LAK on r2SCAN geometries gives an O atom (bonded to 2 In and 2 Ga; 2.76 Å from the defect) at an O vacancy holding one H (charge -1; as H on metal; the missing O was bonded to 3 In and 1 Zn; nearest metals In at 2.1 Å, In at 2.1 Å, In at 2.4 Å, Zn at 2.4 Å and Zn at 3.0 Å) in amorphous InGaZnO4 (remark: such values missed their lab check; a learned potential made the glass; it may ionize in a larger cell; metals trap two of the electrons, and in HSE06 such forms are almost never as stable as charge +1) a ¹⁷O quadrupolar coupling constant C_Q of 3.02 MHz.
HSE06 on r2SCAN geometries predicts that an O atom (bonded to 3 In and 1 Ga; 3.53 Å from the defect) at interstitial H (charge -1; as H on metal; nearest metals In at 1.8 Å, Ga at 2.3 Å, In at 2.9 Å, In at 2.9 Å and In at 3.7 Å) in amorphous multicomponent oxide with In, Ga and Zn cations in a mole ratio of 10:1:1 (remark: such values missed their lab check; a learned potential made the glass; usually not the lowest form at this charge) has a ¹⁷O quadrupolar coupling constant C_Q of -1.78 MHz.
DFT (r2SCAN) predicts that an O atom (of a hydroxyl; neighbours Ga at 1.89 Å (which has 4 O), Zn at 2.10 Å (3 O), Zn at 2.44 Å (5 O); H at 0.995 Å; 1.0 Å from the defect) at an O vacancy holding two H (charge +2; as one H on metal and a hydroxyl; the missing O was bonded to 4 Zn; nearest metals Zn at 1.9 Å, Zn at 2.0 Å, Zn at 2.4 Å, Zn at 2.7 Å and Zn at 3.5 Å) in amorphous Ga-Zn oxide (Ga:Zn = 1:5) (remark: such values missed their lab check; a learned potential made the glass) has a ¹⁷O quadrupolar coupling constant C_Q of -5.01 MHz and a η (EFG) of 0.67.
DFT (r2SCAN) gives an O atom (of a hydroxyl; neighbours Ga at 1.85 Å (which has 4 O), Zn at 2.13 Å (5 O); H at 0.981 Å; 0.98 Å from the defect) at interstitial H (charge -1; as a hydroxyl; nearest metals Ga at 2.3 Å, Ga at 2.5 Å, Ga at 2.6 Å, Zn at 2.7 Å and Ga at 2.9 Å) in Ga-Zn-O in the amorphous phase (Ga:Zn at. ratio 5:1) (remark: such values missed their lab check; a learned potential made the glass; metals trap two of the electrons) a ¹⁷O quadrupolar coupling constant C_Q of 6.43 MHz and a η (EFG) of 0.40.
LAK on r2SCAN geometries gives an O atom (bonded to 3 Ga; 2.69 Å from the defect) (the lower in coupling of 2 such) at an O vacancy holding one H (charge +1; as H on metal; the missing O was bonded to 3 Ga; nearest metals Ga at 2.0 Å, Ga at 2.0 Å, Ga at 2.2 Å, Ga at 3.1 Å and Ga at 3.3 Å) in amorphous form of Ga<sub>2</sub>O<sub>3</sub> (remark: such values missed their lab check; a learned potential made the glass) a ¹⁷O quadrupolar coupling constant C_Q of 5.80 MHz.
DFT (r2SCAN) predicts that an O atom (bonded to 2 In and 1 Ga; 1.59 Å from the defect) at interstitial H (charge +1; as a hydroxyl; nearest metals In at 2.5 Å, In at 2.5 Å, In at 2.7 Å, Ga at 2.7 Å and Ga at 2.7 Å) in In-Ga-O in the amorphous phase (In:Ga at. ratio 1:2) (remark: such values missed their lab check; a learned potential made the glass) has a ¹⁷O quadrupolar coupling constant C_Q of 3.96 MHz and a η (EFG) of 0.54.
DFT (r2SCAN) gives an O atom (bonded to 3 In and 1 Ga; 2.96 Å from the defect) at an O vacancy holding one H (charge +1; as H on metal; the missing O was bonded to 4 In; nearest metals In at 2.0 Å, In at 2.2 Å, In at 2.3 Å, In at 2.6 Å and In at 3.6 Å) in In-Ga-O in the amorphous phase (In:Ga at. ratio 2:1) (remark: such values missed their lab check; a learned potential made the glass) a ¹⁷O quadrupolar coupling constant C_Q of 2.06 MHz and a η (EFG) of 0.59.
DFT (r2SCAN) gives an O atom (bonded to 1 In and 2 Ga; 1.54 Å from the defect) at interstitial H (charge -1; as a hydroxyl; nearest metals Ga at 2.5 Å, In at 2.5 Å, In at 2.7 Å, In at 2.7 Å and In at 2.8 Å) in amorphous In-Ga oxide (In:Ga = 1:1) (remark: such values missed their lab check; a learned potential made the glass; it may ionize in a larger cell; metals trap two of the electrons, and in HSE06 such forms are almost never as stable as charge +1; includes a lasting rearrangement of the glass; the sign means little, as η is near 1) a ¹⁷O quadrupolar coupling constant C_Q of -3.33 MHz and a η (EFG) of 0.94.
LAK on r2SCAN geometries predicts that an O atom (bonded to 1 Ga and 3 Zn; 2.67 Å from the defect) at an O vacancy (charge +2; the missing O was bonded to 4 Zn; nearest metals Zn at 1.9 Å, Zn at 2.2 Å, Zn at 2.4 Å, Zn at 2.7 Å and Zn at 2.9 Å) in amorphous In-Ga-Zn oxide (In:Ga:Zn = 1:1:2) (remark: such values missed their lab check; a learned potential made the glass) has a ¹⁷O quadrupolar coupling constant C_Q of -2.80 MHz.
HSE06 on r2SCAN geometries predicts that an O atom (bonded to 1 In and 3 Zn; 3.55 Å from the defect) at an O vacancy (charge +2; the missing O was bonded to 1 In and 3 Zn; nearest metals Zn at 2.1 Å, Zn at 2.1 Å, In at 2.5 Å, Zn at 2.8 Å and In at 3.3 Å) in In-Zn-O in the amorphous phase (In:Zn at. ratio 1:3) (remark: such values missed their lab check; a learned potential made the glass) has a ¹⁷O quadrupolar coupling constant C_Q of -1.18 MHz.
LAK on r2SCAN geometries predicts that an O atom (bonded to 2 Ga and 1 Zn; 3.51 Å from the defect) at an O vacancy (charge +2; the missing O was bonded to 3 Ga; nearest metals Ga at 2.5 Å, Ga at 3.3 Å, Zn at 3.3 Å, Zn at 3.4 Å and Ga at 3.5 Å) in Ga-Zn-O in the amorphous phase (Ga:Zn at. ratio 2:1) (remark: such values missed their lab check; a learned potential made the glass; includes a lasting rearrangement of the glass) has a ¹⁷O quadrupolar coupling constant C_Q of 5.53 MHz.
LAK on r2SCAN geometries gives an O atom (bonded to 1 In and 2 Ga; 2.95 Å from the defect) at an O vacancy holding one H (charge +1; as H on metal; the missing O was bonded to 2 Ga and 1 Zn; nearest metals Ga at 1.8 Å, Zn at 2.0 Å, Ga at 2.8 Å, Zn at 3.3 Å and Ga at 3.5 Å) in amorphous multicomponent oxide with In, Ga and Zn cations in a mole ratio of 1:3:2 (remark: such values missed their lab check; a learned potential made the glass; includes a lasting rearrangement of the glass) a ¹⁷O quadrupolar coupling constant C_Q of 4.99 MHz.